First-principles data

Ba2GeTe2Se2 in P21/m
functional: r2SCAN+rVV10
rms displacement along one axis at 298 K (Ba): 0.128 Å
rms displacement along one axis at 298 K (Ge): 0.112 Å
rms displacement along one axis at 298 K (Te): 0.139 Å
rms displacement along one axis at 298 K (Se): 0.121 Å

C7H2NBr2Cl in P21/m, monoclinic
functional: r2SCAN+rVV10
rms displacement along one axis at 298 K (C): 0.156 Å
rms displacement along one axis at 298 K (H): 0.213 Å
rms displacement along one axis at 298 K (N): 0.198 Å
rms displacement along one axis at 298 K (Br): 0.177 Å
rms displacement along one axis at 298 K (Cl): 0.174 Å

Mg3V2O8 in R-3m
functional: DFT-r2SCAN
rms displacement along one axis at 298 K (Mg): 0.078 Å
rms displacement along one axis at 298 K (V): 0.061 Å
rms displacement along one axis at 298 K (O): 0.077 Å

YSiBO5 in P31, trigonal
functional: DFT-r2SCAN
rms displacement along one axis at 298 K (Y): 0.069 Å
rms displacement along one axis at 298 K (Si): 0.058 Å
rms displacement along one axis at 298 K (B): 0.065 Å
rms displacement along one axis at 298 K (O): 0.079 Å

NaH2PO4·2H2O in P212121, orthorhombic
functional: DFT-r2SCAN
rms displacement along one axis at 298 K (Na): 0.140 Å
rms displacement along one axis at 298 K (H): 0.191 Å
rms displacement along one axis at 298 K (P): 0.111 Å
rms displacement along one axis at 298 K (O): 0.146 Å

PrBi2O4Br in P4/mmm, tetragonal
functional: DFT-r2SCAN
rms displacement along one axis at 298 K (Pr): 0.078 Å
rms displacement along one axis at 298 K (Bi): 0.080 Å
rms displacement along one axis at 298 K (O): 0.088 Å
rms displacement along one axis at 298 K (Br): 0.131 Å

TlCuZrSe3 in Cmcm, orthorhombic
functional: DFT-r2SCAN
rms displacement along one axis at 298 K (Tl): 0.178 Å
rms displacement along one axis at 298 K (Cu): 0.127 Å
rms displacement along one axis at 298 K (Zr): 0.107 Å
rms displacement along one axis at 298 K (Se): 0.099 Å

Ce2(CN2)N2 in P-3m1
functional: DFT-r2SCAN
rms displacement along one axis at 298 K (Ce): 0.069 Å
rms displacement along one axis at 298 K (C): 0.091 Å
rms displacement along one axis at 298 K (N): 0.097 Å

Zn3Ta2O8 in C2/c
functional: DFT-r2SCAN
rms displacement along one axis at 298 K (Zn): 0.091 Å
rms displacement along one axis at 298 K (Ta): 0.072 Å
rms displacement along one axis at 298 K (O): 0.089 Å

Ti2Pt2AlSb in I-42d
functional: DFT-r2SCAN
rms displacement along one axis at 298 K (Ti): 0.066 Å
rms displacement along one axis at 298 K (Pt): 0.064 Å
rms displacement along one axis at 298 K (Al): 0.073 Å
rms displacement along one axis at 298 K (Sb): 0.066 Å

Ba2SiO4 in P21/m, monoclinic
functional: DFT-r2SCAN
rms displacement along one axis at 298 K (Ba): 0.105 Å
rms displacement along one axis at 298 K (Si): 0.094 Å
rms displacement along one axis at 298 K (O): 0.120 Å

C2H3N in Cmc21
functional: r2SCAN+rVV10
rms displacement along one axis at 298 K (C): 0.173 Å
rms displacement along one axis at 298 K (H): 0.243 Å
rms displacement along one axis at 298 K (N): 0.201 Å

Ca2CoSbO6 in P21/c, monoclinic
functional: r2SCAN+U
rms displacement along one axis at 298 K (Ca): 0.081 Å
rms displacement along one axis at 298 K (Co): 0.063 Å
rms displacement along one axis at 298 K (Sb): 0.054 Å
rms displacement along one axis at 298 K (O): 0.080 Å

SrF2 in P-62m, hexagonal
functional: DFT-r2SCAN
rms displacement along one axis at 298 K (Sr): 0.087 Å
rms displacement along one axis at 298 K (F): 0.106 Å

ZnIn4P4S in R3m
functional: r2SCAN+rVV10
rms displacement along one axis at 298 K (Zn): 0.123 Å
rms displacement along one axis at 298 K (In): 0.102 Å
rms displacement along one axis at 298 K (P): 0.096 Å
rms displacement along one axis at 298 K (S): 0.099 Å

Cu2MnGaS4 in I-42m, tetragonal
functional: DFT-r2SCAN
rms displacement along one axis at 298 K (Cu): 0.117 Å
rms displacement along one axis at 298 K (Mn): 0.107 Å
rms displacement along one axis at 298 K (Ga): 0.100 Å
rms displacement along one axis at 298 K (S): 0.099 Å

NiRuF6 in R-3, rhombohedral
functional: r2SCAN+U
rms displacement along one axis at 298 K (Ni): 0.085 Å
rms displacement along one axis at 298 K (Ru): 0.077 Å
rms displacement along one axis at 298 K (F): 0.109 Å

La2FeGeO6 in P-1, triclinic
functional: r2SCAN+U
rms displacement along one axis at 298 K (La): 0.078 Å
rms displacement along one axis at 298 K (Fe): 0.069 Å
rms displacement along one axis at 298 K (Ge): 0.058 Å
rms displacement along one axis at 298 K (O): 0.095 Å

BeSe in P42/mnm, tetragonal
functional: DFT-r2SCAN
rms displacement along one axis at 298 K (Be): 0.097 Å
rms displacement along one axis at 298 K (Se): 0.081 Å

PbSb2Te4 in R-3m
functional: r2SCAN+rVV10
rms displacement along one axis at 298 K (Pb): 0.120 Å
rms displacement along one axis at 298 K (Sb): 0.123 Å
rms displacement along one axis at 298 K (Te): 0.105 Å

nitratine (NaNO3) in R-3c, rhombohedral
functional: DFT-r2SCAN
rms displacement along one axis at 298 K (Na): 0.138 Å
rms displacement along one axis at 298 K (N): 0.128 Å
rms displacement along one axis at 298 K (O): 0.161 Å

K2Zn4Mn2Si4O15 in Imm2, orthorhombic
functional: r2SCAN+U
rms displacement along one axis at 298 K (K): 0.133 Å
rms displacement along one axis at 298 K (Zn): 0.086 Å
rms displacement along one axis at 298 K (Mn): 0.090 Å
rms displacement along one axis at 298 K (Si): 0.079 Å
rms displacement along one axis at 298 K (O): 0.113 Å

Ca3Ge3Mo2O12 in Ia-3d, cubic
functional: r2SCAN+U
rms displacement along one axis at 298 K (Ca): 0.080 Å
rms displacement along one axis at 298 K (Ge): 0.062 Å
rms displacement along one axis at 298 K (Mo): 0.059 Å
rms displacement along one axis at 298 K (O): 0.079 Å

Sr2GeSe2S2 in P21/m, monoclinic
functional: r2SCAN+rVV10
rms displacement along one axis at 298 K (Sr): 0.124 Å
rms displacement along one axis at 298 K (Ge): 0.099 Å
rms displacement along one axis at 298 K (Se): 0.143 Å
rms displacement along one axis at 298 K (S): 0.111 Å

Mn5GaSe8 in F-43m, cubic
functional: DFT-r2SCAN
rms displacement along one axis at 298 K (Mn): 0.112 Å
rms displacement along one axis at 298 K (Ga): 0.104 Å
rms displacement along one axis at 298 K (Se): 0.110 Å

BaPd(SO4)2 in C2/m, monoclinic
functional: DFT-r2SCAN
rms displacement along one axis at 298 K (Ba): 0.122 Å
rms displacement along one axis at 298 K (Pd): 0.106 Å
rms displacement along one axis at 298 K (S): 0.117 Å
rms displacement along one axis at 298 K (O): 0.153 Å

ScCrTeO6 in P-31c
functional: r2SCAN+U
rms displacement along one axis at 298 K (Sc): 0.064 Å
rms displacement along one axis at 298 K (Cr): 0.056 Å
rms displacement along one axis at 298 K (Te): 0.050 Å
rms displacement along one axis at 298 K (O): 0.069 Å

α-cristobalite-type BeF2
functional: DFT-r2SCAN
rms displacement along one axis at 298 K (Be): 0.121 Å
rms displacement along one axis at 298 K (F): 0.157 Å

aravaipaite (Pb3AlF9·H2O) in P-1, triclinic
functional: DFT-r2SCAN
rms displacement along one axis at 298 K (Pb): 0.116 Å
rms displacement along one axis at 298 K (Al): 0.096 Å
rms displacement along one axis at 298 K (O): 0.130 Å
rms displacement along one axis at 298 K (H): 0.179 Å
rms displacement along one axis at 298 K (F): 0.146 Å

η-Ti3NiAl2N
functional: DFT-r2SCAN
rms displacement along one axis at 298 K (Ti): 0.060 Å
rms displacement along one axis at 298 K (Ni): 0.067 Å
rms displacement along one axis at 298 K (Al): 0.063 Å
rms displacement along one axis at 298 K (N): 0.063 Å

ordered SrSe0.25S0.75 in P4/mmm, tetragonal
functional: r2SCAN+rVV10
rms displacement along one axis at 298 K (Sr): 0.093 Å
rms displacement along one axis at 298 K (Se): 0.090 Å
rms displacement along one axis at 298 K (S): 0.094 Å

ordered Cd0.25Zn0.75Te in P-43m, cubic
functional: r2SCAN+rVV10
rms displacement along one axis at 298 K (Cd): 0.136 Å
rms displacement along one axis at 298 K (Zn): 0.130 Å
rms displacement along one axis at 298 K (Te): 0.113 Å